DFT results

1. Sb2S3, two-dimensional (2D) nanosheet: PBEsol+D3(BJ) ionization energy 5.96 eV
2. Ga2InP2As (space group Imm2), (010) surface, 18.0 Å film: r²SCAN ionization energy 5.24 eV
3. Ga4AlP5(100) surface (space group I-4m2, tetragonal), 5.8 Å film: GGA-PBE ionization energy 5.47 eV
4. TeO3(11-20) surface (space group R-3c, rhombohedral), 7.6 Å film: PBE+D4 ionization energy 8.61 eV
5. KI, (001) film, about 10 Å thick, with Rb for the outermost K: r²SCAN+D4 ionization energy 5.69 eV
6. rhombohedral CdTiO3(10-11) surface, 17.3 Å film: GGA-PBEsol ionization energy 6.26 eV
7. BeZn2S2Se(11-20) surface (space group P3m1, trigonal), 7.5 Å film: GGA-PBEsol ionization energy 5.94 eV
8. stishovite (SiO2) (space group P42/mnm), (001) surface, 8.1 Å film: GGA-PBEsol ionization energy 6.78 eV [lab value: SiO2 (amorphous): ionisation energy 9.4 eV]
9. AlBNP (space group P3m1), (11-20) surface, 11.1 Å film: r²SCAN ionization energy 5.09 eV
10. ScSbSe2Te (space group R3m, rhombohedral), two-dimensional (2D) nanosheet, 2 layers: PBE+D3(BJ) (remark: doubtful) ionization energy 4.25 eV
11. Mo3S5Se (space group Cm, monoclinic), two-dimensional (2D) nanosheet, 2 layers: PBE+D3(BJ) (remark: doubtful) ionization energy 5.51 eV
12. YScInN3(010) surface (space group Imm2, orthorhombic), 4.7 Å film: GGA-PBEsol ionization energy 3.87 eV
13. In2NP, slab cut parallel to the (100) plane, about 8 Å thick (on the ordered crystal's own axes): HSEsol ionization energy 5.88 eV
14. BaSrTiO4(100) surface (space group I4mm, tetragonal), 5.9 Å film: GGA-PBEsol ionization energy 3.64 eV
15. SnGeO4(001) surface (space group P21/c, monoclinic), 4.9 Å film: RPBE ionization energy 7.07 eV
16. Ge3Si (space group P63mc), (10-10) surface, 13.7 Å film, hydrogen-capped: GGA-PBE ionization energy 4.36 eV